First-principles data

Crystal	System	Method	Remark	Result
clean (001) face of TiSi$_2$ in the C54 structure	F atom (bonded to Ti of the surface) of reacted WF6 (split into F4W (on Si and Ti), F (on Si and Ti) and F (on Ti)), coverage 0.64 per nm²	r2SCAN+rVV10	the thin slab distorts; the surface is metastable, as it has a lower form; other products may be lower	adsorbate–substrate bond distance d(F–Ti) 1.79 Å; height above the topmost non-hydrogen atom of the adsorbate-free surface 1.9 Å
TiN(111) covered by 2/3 ML O + 1/3 ML OH, both on the N sites that continue the bulk lattice	F atom (bonded to Ti of the surface; accepting an H bond from O) of reacted NF3 (split into F2N (on Ti) and F (on Ti)), coverage 1.08 per nm²	r2SCAN+rVV10	an idealized termination; other products may be lower	adsorbate–substrate bond distance d(F–Ti) 1.81 Å; H···A hydrogen-bond length (accepted from O) 1.96 Å; height above the topmost non-hydrogen atom of the adsorbate-free surface 2.1 Å